DFT results

rev-vdW-DF2 predicts that Rh in place of one Ni atom 3.4 Å below the ferromagnetic Ni(100) surface has a vertical position of Rh above the clean surface's outermost atoms of -3.43 Å, a shift of Rh from its lattice site of 0.02 Å, a Rh–Ni nearest-neighbour distance of 2.49 Å, a net Bader charge of Rh of -0.24 e, a change in slab magnetic moment of 0.3 Bohr magnetons and a largest atomic displacement in the host lattice of 0.06 Å.

rev-vdW-DF2 gives Rh substituting for one Cu atom in the first layer of the Cu(100) surface a vertical position of Rh above the clean surface's outermost atoms of 0.07 Å, a shift of Rh from its lattice site of 0.07 Å, a Rh–Cu nearest-neighbour distance of 2.56 Å, a net Bader charge of Rh of -0.34 e and a largest atomic displacement in the host lattice of 0.05 Å.

rev-vdW-DF2 predicts that Rh in place of one Mo atom 2.3 Å below the stepped Mo(321) surface has a vertical position of Rh above the clean surface's outermost atoms of -2.39 Å, a shift of Rh from its lattice site of 0.07 Å, a Rh–Mo nearest-neighbour distance of 2.66 Å, a net Bader charge of Rh of -0.76 e and a largest atomic displacement in the host lattice of 0.12 Å.